Simulation summary

With PBEsol, we obtain for a thin film exposing the (110) face of BaPdS2 (about 11 Å thick, with Ca for the outermost Ba) a valence band maximum below the vacuum level of 4.26 eV. Calculations on the PbO2 (110) surface (space group No. 12) (8.8 Å film) with r2SCAN yield a valence band maximum below the vacuum level of 7.07 eV. With PBEsol, we obtain for the BeZnS2 (110) surface (space group No. 31) (9.7 Å film) a valence band maximum below the vacuum level of 5.68 eV. Calculations on the ordered CdS0.5Se0.5 (100) surface (space group No. 59) (3.9 Å film) with LDA yield a valence band maximum below the vacuum level of 5.54 eV. With r2SCAN, we obtain for the K2CdCl4 (100) surface (space group No. 12) (11.5 Å film) a valence band maximum below the vacuum level of 6.49 eV. With EV93, we obtain for the (110) surface of SrY2Te4 (space group Cmcm) (8.3 Å film) a valence band maximum below the vacuum level of 5.01 eV. Calculations on the CsBi2F7 (100) surface (space group No. 65) (3.6 Å film) with PBEsol yield a valence band maximum below the vacuum level of 6.86 eV. Calculations on a thin film exposing the (100) face of HfZrSn2S8 (about 12 Å thick, with Se for the outermost S) with r2SCAN yield a valence band maximum below the vacuum level of 5.94 eV. Calculations on a two-dimensional crystal of GaSBr (space group No. 31) (3 layers) with TASK yield a valence band maximum below the vacuum level of 7.11 eV. With r2SCAN, we obtain for the (100) surface of In4GaAs2Sb3 (space group I-4m2) (6.7 Å film) a valence band maximum below the vacuum level of 4.68 eV. Calculations on the (010) surface of In5As2Sb3 (space group Cm) (6.7 Å film) with LDA yield a valence band maximum below the vacuum level of 4.89 eV. With r2SCAN+rVV10, we obtain for the (110) surface of Rb3RhH6 (space group Fm-3m) (6.1 Å film) a valence band maximum below the vacuum level of 3.25 eV. With HSE06, we obtain for the (110) surface of Pb5STe4 (space group C2/m) (8.5 Å film) a valence band maximum below the vacuum level of 4.91 eV. With r2SCAN, we obtain for the orthorhombic AgGaS2 (010) surface (11.9 Å film) a valence band maximum below the vacuum level of 6.18 eV. With r2SCAN+rVV10, we obtain for the (001) surface of FeAsSe (space group P21/c) (10.8 Å film) a valence band maximum below the vacuum level of 5.19 eV. Calculations on the (11-20) surface of RaCoO6At (space group P312) (10.4 Å film) with PBEsol yield a valence band maximum below the vacuum level of 5.38 eV.